Σ37 (743)[-111] symmetric tilt grain boundary in bcc W by RPBE (remark: not checked against measurements; may depend on the cell's size) => W_sep 4.85 J m⁻²
the Σ51 (1 1 10)[1-10] symmetric tilt grain boundary in bcc Nb by GGA-PBEsol (remark: not checked against measurements) => W_sep 4.48 J m⁻²